Computed values

crystal & space group & case & functional & m_Ag, lowest-energy state [Bohr magnetons] & defect-induced volume change upon relaxation, lowest-energy state [Å3] & nearest silver-aluminum separation in the lowest-energy state [Å] & nearest silver-vanadium separation in the lowest-energy state [Å] \\
\hline
V2AlC & P6_3/mmc & interstitial Ag (Ag(i)) diffusion & r2SCAN & 0 & 19.5 & 2.23 & 2.74 \\